DFT results

1. ZrLi$_2$GeN$_2$O$_2$ (Pmm2): GGA-PBEsol electron effective mass m* 0.30 m0
2. Rh$_3$Hf$_2$Sc (P4/mmm): r²SCAN lattice parameter a 3.168 angstrom, c-axis lattice parameter 10.19 angstrom, calculated density 11.54 g/cc, mean nearest-neighbour (NN) spacing 2.794 angstrom
3. ordered Sr$_{0.75}$Ca$_{0.25}$Br$_2$ (I4/mmm), +3% uniaxial strain along [001]: HSE calculated electronic band gap 5.03 eV
4. 1T-NbTe$_2$, -1% uniaxial strain along [1-100]: rVV10 calculated electronic band gap 0.00 eV [experimental value: unstrained NbTe2 (phase not stated): band gap 0 eV (metallic, no gap)]
5. SrNa$_2$SiO$_4$ (I$\bar{4}$2m): SOGGA11 (remark: doubtful: it relaxed to a cell whose proportions differ from the given one's by over 8%) average volume per atom 15.0 A^3/atom
6. Ca$_2$SeH$_2$ (I4/mmm): PET-OMAD-S (machine-learned potential) average volume per atom 16.1 A^3/atom
7. AlCuI$_4$ (I$\bar{4}$): r²SCAN average volume per atom 37.9 A^3/atom
8. Zn$_2$SrF$_6$ (C2/m), +1.2% biaxial strain in the (001) plane: r²SCAN E$_{strain}$ 1.164 meV atom⁻¹, average in-plane normal stress (+ tensile, − compressive) 1.050 GPa
9. InGa5P5Sb (P3m1), +1.2% biaxial strain in the (0001) plane: r²SCAN E$_{strain}$ 3.425 meV atom⁻¹, average in-plane normal stress (+ tensile, − compressive) 1.988 GPa
10. CeSeH (P6$_3$/mmc): PBEsol+SOC net spin moment 0.31 Bohr magnetons per atom
11. CdSr$_2$H$_6$ (Fm$\bar{3}$m): HSE calculated lowest direct bandgap 1.992 eV
12. Al$_3$NiPtRh (P3m1), -4.5% biaxial strain in the (0001) plane: HSE calculated electronic band gap 0.00 eV
13. YOBr (R-3m): r2SCAN+rVV10 average volume per atom 20.8 A^3/atom
14. AlBNP (P3m1), at 15 GPa: PBEsol on HSE06 bands + SOC μ$_n$ (directional avg., T = 300 K) 406.9 cm2/V·s, 300 K electron mobility parallel to the basal plane 351.0 cm2/V·s, electron mobility μ$_e$ in the c direction at 300 K 518.9 cm2/V·s, hole mobility at 300 K averaged over x, y and z 210.6 cm2/V·s, in-plane (ab) hole mobility at 300 K 287.0 cm2/V·s, hole mobility along the c axis at 300 K 57.91 cm2/V·s
15. CdHgTe2 (I-42d): PBEsol+D3(BJ) (remark: doubtful: the gap is so narrow that the bands may be crossed or inverted) calculated lowest direct bandgap 0.104 eV
16. InYK$_2$O$_4$ (P2/m): r2SCAN+D3(BJ) calculated electronic band gap 3.36 eV
17. Mo$_4$Ti$_3$Ta (Pmm2): HSE average volume per atom 16.3 A^3/atom
18. 2H delafossite AlCuO$_2$, -4.5% uniaxial strain along [1-100], other dimensions held: HSE calculated electronic band gap 3.58 eV
19. BiSr$_2$H$_2$ (I4/mmm), on the lattice of Sr2BiF2: r²SCAN (remark: without LO-TO splitting) maximum zone-center phonon frequency (no LO-TO splitting) 928 cm⁻¹
20. Fe4Sn3 (I4/mmm): r²SCAN formation energy 0.20 eV/atom
21. TaTiSi2 (Pmn21): HSE calculated electronic band gap 0.00 eV
22. Li4NCl (R-3m), +0.5% biaxial strain in the (0001) plane: DFT-LDA (remark: doubtful) hole effective mass (harmonic mean over directions) 0.960 m0
23. VZr$_2$CN$_2$ (Cm): PBEsol+DMFT largest long-lived d-shell local moment in the paramagnetic state 0.370 μB, maximum equal-time d-shell moment 1.739 μB, mass enhancement factor 1.205
24. SnBa$_2$Te$_3$ (P$\bar{3}$m1): r²SCAN electron effective mass m* 0.29 m0